Computed values

Compound & Symmetry & System & Theory & Remark & Result \\
\hline
ZnO (space group P63mc) doped with 1.2×10²¹ cm⁻³ Al (2.78% of the Zn sublattice) & - & regularly spaced neutral dopants, constrained to the pristine r2SCAN cell, no SO coupling & HSE06 on r2SCAN geometries & not checked against measurements & number of delocalised electrons contributed per dopant 1; calculated band gap E$_g$ of the undoped host 2.514 eV \\
CH$_3$C(C)CH* dissociation into CH$_3$CC* and CH* on the Al/Sc-terminated Al$_3$Sc(111) surface & - & - & r2SCAN+rVV10//rev-vdW-DF2 & not checked against measurements & ΔE$_r$ (each adsorbed species calculated separately) 0.50 eV \\
an isolated pair of neutral Sc and Re atoms & - & lowest electronic state found, relative to the separate atoms & scalar-relativistic r2SCAN & not checked against measurements; lacks spin-orbit coupling, which matters here & two-body interaction energy at 1 Å separation 130.0 eV; two-body interaction energy at 1.1 Å separation 78.26 eV; two-body interaction energy at 1.2 Å separation 46.60 eV; two-body interaction energy at 1.3 Å separation 26.84 eV; two-body interaction energy at 1.4 Å separation 14.61 eV; two-body interaction energy at 1.5 Å separation 7.319 eV \\
bare Ru(0001) against SiOCH (modelled by methylated amorphous SiO$_2$ with 2.8 Si-CH$_3$ and 1.4 OH per nm²) & - & initial uptake of tricarbonyl(trimethylenemethane)ruthenium after the inhibitor 1-hexyne (100 Pa; a layer with a one-molecule gap in each cell wherever it stays), under 10 Pa of precursor & transition-state theory on rev-vdW-DF2//r2SCAN+rVV10 (no better than guessing on published processes) & this method missed its lab check on sticking probabilities; first steps on ideal surfaces, not a film's selectivity; one patch of a glass that a learned potential made; the limits are for a further step that takes 1 s or no time; the slab may have a lower form; this approach missed its lab check on selectivity; uptake on Ru(0001) is rough; uptake on SiOCH may be too low & lower limit of log10 r$_{uptake}$(Ru(0001)) − log10 r$_{uptake}$(SiOCH) at 250 °C -19.1; lower limit of log10 r$_{uptake}$(Ru(0001)) − log10 r$_{uptake}$(SiOCH) at 350 °C -16.1; orders of magnitude by which uptake on Ru(0001) is faster than on SiOCH at 250 °C, upper limit -16.7; orders of magnitude by which uptake on Ru(0001) is faster than on SiOCH at 350 °C, upper limit -11.9 \\
BPSG (Si$_{28}$B$_6$P$_4$O$_{75}$ model, Si:B:P = 14:3:2) & - & one CO molecule, site of lowest insertion energy in one supercell, nearest atom of the unperturbed glass 2.84 Å from its center, tightest contact O–O 2.89 Å & rev-vdW-DF2 on r2SCAN+rVV10 geometries & not checked against measurements; the glass is a bond-switching model & ΔE$_{sol}$ (free gas → dissolved state, negative if exothermic) -0.23 eV \\
Al (aluminum) & Fm$\bar{3}$m & cleavage fracture on a (111) plane decorated with Mg_Al substitutional defects, 1 Mg per 4 primitive in-plane unit cells (planar density 3.63 × 10¹⁴ cm⁻²), electrically neutral cell, fracture plane between layers initially 2.30 Å apart & PBEsol on rescaled r2SCAN geometries & not checked against measurements & relaxed work of separation W$_{sep}$ (both surfaces combined) 1.779 J m-2 \\
4H-silicon carbide & - & S on the Si site (S$_\text{Si}$), cubic-like Si lattice site (k), N↑ − N↓ = 0 at charge 0 and 1 at charge -1 (moments in μB), local-minimum but not lowest-energy structure at charge 0 & HISS & - & mass-weighted atomic displacement between the relaxed 0 and -1 charge states 0.87 amu^½ Å; largest single-atom relaxation between charge states 0 and -1 0.12 Å \\
rutile TiO2 & - & (111) film at +3% biaxial strain, space group Cc, the ideal rutile cell's axes a ≤ b, single domain at 0 K and fixed strain & r2SCAN+rVV10 with PBEsol's Born charges and ε∞ & this method missed its lab check; functionals disagree on how polar it is; the cell is polar, so this may be a frozen ferroelectric's response; r2SCAN+rVV10 missed a lab check of how strain shifts anatase's soft mode; undoped rutile TiO2 comes out much too soft & induced OOP polarization at 1 MV/cm (dielectrically softer sense) 18.11 μC/cm²; electrostatic energy density stored at 1 MV/cm in the dielectrically softer direction along the film normal 8.96 J/cm³ \\
isolated GaN(10$\bar{1}$0) slab of 6 cation planes built from the P6_3mc wurtzite phase & - & 2 by 1 cell, each surface having taken up 1 NH$_3$ for every 33 Å² & r2SCAN on r2SCAN+rVV10 geometries & not checked against measurements; sensitive to the arrangement of H & absolute vacuum-level difference between the two surfaces 0.00 eV \\
five-coordinate site of α-AlF$_3$(01$\bar{1}$2) & - & reaction Al* + 3 F* + CH3SH(g) → Al vacancy + AlF2(SCH3)(g) + HF(g) at a top Al atom (originally bonded to 5 F), surface unit cell of 1.92 nm² & rev-vdW-DF2//r2SCAN+rVV10 & r2SCAN+rVV10 missed its lab check on which materials etch & overall reaction energy per atom removed 5.46 eV \\
gas-phase metathesis of TiCl$_4$ with SiH$_3$N(CH$_3$)$_2$ to form Ti(N(CH$_3$)$_2$)Cl$_3$ and SiH$_3$Cl & - & - & ωB97M-V//ωB97X-D3(BJ) & - & quantum tunnelling correction factor at 100 °C from the Eckart model for the highest transition state 1; quantum tunnelling correction factor at 200 °C from the Eckart model for the highest transition state 1; quantum tunnelling correction factor at 300 °C from the Eckart model for the highest transition state 1; quantum tunnelling correction factor at 400 °C from the Eckart model for the highest transition state 1 \\
($\bar{1}$11) facet of monoclinic HfO$_2$ hydroxylated to 2.3 terminal and 2.3 bridging OH sites per nm² & - & band of the O-H stretch of hydrogen-bonded OH bonded to two Hf (one mode per cell) at the reacting site before the step OH* + CF3COOH → O2CCF3* + H2O, 1.3 nm² supercell & GGA-PBEsol & not checked against measurements & integrated IR absorption intensity per cell, polarised along the surface normal 47 km/mol \\
a-In–Ga–Zn–O with cation ratio In:Ga:Zn = 2:2:1 & - & O atom (bonded to 2 In and 1 Ga; 3.55 Å from the defect) at interstitial H (charge -1; as a hydroxyl; nearest metals In at 2.6 Å, In at 2.8 Å, In at 2.9 Å, Ga at 3.0 Å and In at 3.1 Å) & r²SCAN & such values missed their lab check; a learned potential made the glass; the structure isn't a minimum in HSE06; metals trap two of the electrons, and in HSE06 such forms are almost never as stable as charge +1; includes a lasting rearrangement of the glass & ¹⁷O C_Q 6.16 MHz; EFG asymmetry parameter η 0.36 \\
gas-phase dissociative ionization e⁻ + MoMe(CO) → Mo(CO) + CH3⁺ + 2 e⁻ & - & - & CCSD(T)//ωB97X-D3(BJ) & not checked against measurements & thermochemical reaction threshold ΔE(0 K) 12.46 eV \\
AlEt3 adsorbed on bare TiN(100) & - & not dissociated, surface concentration 0.86E14 cm-2 & r2SCAN+rVV10 & this method missed its lab check; counts from the monomer, though the vapour can be largely dimers & ΔE$_{ads}$ (negative means binding) -2.32 eV \\
diamond cubic Si & Fd-3m & As on Si's site next to a vacancy of Si, in the lowest form on its migration path & HSE & a rival form or path lies close; the same calculation in r2SCAN missed its lab check & defect relaxation volume for q = 0 -15.2 Å³ \\